First-principles data

[RPBE//rev-vdW-DF2] Al(C2H5)3 on the Al/Sc-terminated Al3Sc(111) surface at an initial Sc adatom coverage of 10.3 nm⁻², 1.16 nm² surface supercell (remark: the same calculation in rev-vdW-DF2 missed its lab check on clean surfaces; the surface itself rearranges): adsorption energy E_ads (negative = bound) = -1.77 eV, ΔE_ads relative to the clean surface (positive = weaker adsorption) = -1.72 eV
[r²SCAN+rVV10//rev-vdW-DF2] SiBrI adsorbed on Si-terminated Mo5Si3(110) (remark: the same calculation in rev-vdW-DF2 missed its lab check): formation energy w.r.t. HBr(g) + SiH4(g) + HI(g) + H2(g) = -2.92 eV